Calculated properties

Hf1 Si4 Ta4 V1 (P4/m, No. 83) by DFT-r2SCAN => average DOS within approximately ±0.4 eV of the Fermi level 0.494 states/eV per atom, mixing enthalpy with respect to P4/mbm VTa₂Si₂ and P4/mbm HfTa₂Si₂ 25.12 meV per atom
IrCoAl2, (110) film, about 10 Å thick, with Ge for the outermost Al by DFT-HSE06 => calculated band-gap energy 0.0 eV
C5 O1 Ti6 (C2/m, No. 12) by DFT (LDA) => average DOS within approximately ±0.4 eV of the Fermi level 0.282 states/eV per atom
LaIr2CoAl4 (R-3m), Ru substituting for Ir, 1 in 8 by DFT-r2SCAN => average DOS within approximately ±0.4 eV of the Fermi level 0.424 states/eV per atom
Ni3Ti-type TiPd₃, substitutional Cr impurity at the Ti site (Cr_Ti) (site 1 of 2), 1 of 12 replaced by r2SCAN+rVV10 => average DOS within approximately ±0.4 eV of the Fermi level 0.337 states/eV per atom, electron spin polarization in an energy window around EF 15.69 %, net spin magnetic moment per cell 3.586 Bohr magnetons, largest local magnetic moment (spin contribution) 3.478 Bohr magnetons
Li6UO6 (R-3m), N substituting for O, 1 in 24 by DD-r2SCANH => calculated energy gap between occupied and unoccupied states 3.901 eV, net spin magnetic moment per cell 1 Bohr magnetons, largest local magnetic moment (spin contribution) 0.497 Bohr magnetons
Ni2B (Pnma), (010) surface, 9.6 Å film by PET-OMat-S (machine-learned potential) => γ_surf 2.3 J m⁻²
UO₂F₂ (uranyl fluoride) (R3̄m, No. 166), ultrathin sheet, 1-layer by HSE06+D3(BJ) => calculated Eg^dir 5.101 eV, harmonic mean of the directional hole effective masses 4.267 m0
AgZn5Ga4 (R-3m), neutral N interstitial, 40-atom cell by BEEF-vdW => average DOS within approximately ±0.4 eV of the Fermi level 0.295 states/eV per atom
Co6 Fe1 P4 (P6̄m2, No. 187), neutral Co monovacancy (V_Co) (4-fold site), periodic cell with 33 atoms by mBEEF (remark: not the ground state) => average DOS within approximately ±0.4 eV of the Fermi level 0.512 states/eV per atom, electron spin polarization in an energy window around EF -27.69 %, net spin magnetic moment per cell 10.52 Bohr magnetons, largest local magnetic moment (spin contribution) 3.044 Bohr magnetons
Cd1 Pb2 Se4 Sn1(112̄0) slab (R3m, No. 160), slab thickness = 8.4 Å by SG4 => ionization energy 4.5 eV
Al1 C1 Nb1 W1 (P3̄m1, No. 164), neutral C monovacancy (V_C) (next to 6 W), periodic cell with 32 atoms by MS1 => average DOS within approximately ±0.4 eV of the Fermi level 0.353 states/eV per atom